Simulation summary

PBE+U predicts that GdV6Ge4Si2 in P6/mmm has a formation energy from the elements of -0.44 eV atom⁻¹.